At the harmonic transition-state theory on rev-vdW-DF2 level, MoO2Cl* → MoOCl* + O* on Mo(110) (remark: this method missed its lab check on barriers) shows a log10 of the forward rate constant in s⁻¹ at 200 °C of 9.0, a log10 of the forward rate constant in s⁻¹ at 300 °C of 9.7, a log10 of the forward rate constant in s⁻¹ at 400 °C of 10.2 and a lg(k_rev/s⁻¹) at 300 °C, site-normalised, unit coverages of 4.3. At the PBEsol level, disorder due to antisite defects in Al2Ca (space group Fd-3m) (chemical long-range order 0.01 on a scale from 0 for random to 1 for ordered) (remark: the lattice partly rebuilt itself on relaxing; a cell changed shape, which a film might not allow) shows a root mean square deviation (RMSD) of atomic positions from the lattice sites of 1.45 angstrom and a largest principal strain against the perfect crystal at equal volume (in any cell, uncertain by up to 2 points) of 6.7 %. According to HSE06 ΔSCF on r2SCAN+rVV10 geometries, a C atom (in a molecule with no bond to the surface; bonded to H and 2 C; one of 5 alike) of intact adsorbed aniline on α-cristobalite SiO2(101) with 2.4 OSiMe3 and 2.4 OH per nm² (coverage 0.61 per nm²) (remark: not checked against measurements; one of several forms of this termination) has a core-level C 1s binding-energy shift (relative to C bonded to H and 2 C in gaseous aniline, 1.39 and 1.40 Å from its heavy neighbours) of -0.75 eV. At the r2SCAN+rVV10 on r2SCAN geometries level, one additional Mg atom in normal-density a-SiO2 (bond-switching model) (ε_F = E_g/2, referenced to the VBM) (remark: not checked against measurements; the glass is a bond-switching model) shows a ground-state charge state of 2 e. According to scalar-relativistic r2SCAN, a two-atom system of uncharged Ti and As in free space (positive sign corresponds to δ+ on As, lowest electronic state obtained) has a dipole moment μ at an interatomic distance of 0.25 Å of 0.02 D, a dipole moment μ at an interatomic distance of 0.3 Å of -0.31 D, a dipole moment μ at an interatomic distance of 0.35 Å of -1.14 D, a dipole moment μ at an interatomic distance of 0.4 Å of -2.43 D, a dipole moment μ at an interatomic distance of 0.45 Å of -4.03 D and a dipole moment μ at an interatomic distance of 0.5 Å of -2.88 D. At the r2SCAN-D4/SMD//B3LYP-D4 with 12 explicit outer waters level, the aqueous-phase ligand substitution [Pt(H2O)4]²⁺ + C2H4NO2⁻ → [Pt(C2H4NO2)(H2O)2]⁺ + 2 H2O (ligand, in any protonation state: glycinate) (remark: the same calculation in ωB97M-V/SMD missed its lab check; the method's mean absolute error on like measurements is 1.9 log units) shows a log10 of the stability constant at 25 °C of 16.7. According to harmonic transition-state theory on RPBE//rev-vdW-DF2, dissociation of cyclo[CCHCHCHCHCH]* into cyclo[CCCHCHCHCH]* and H* on the Ru/Si-terminated (110) slab of CsCl-type RuSi has a log10 of the forward rate constant in s⁻¹ at 200 °C of 6.7, a log10 of the forward rate constant in s⁻¹ at 300 °C of 7.9, a log10 of the forward rate constant in s⁻¹ at 400 °C of 8.7 and a lg(k_rev/s⁻¹) at 300 °C, site-normalised, unit coverages of 9.1. According to B2GP-PLYP-D3(BJ)//ωB97X-D3(BJ), the gas-phase dissociative electron attachment e⁻ + ZrCl3(NHtBu) → ZrCl2(NHtBu)⁻ + Cl (remark: not checked against measurements) has a thermochemical threshold at 0 K of 4.26 eV.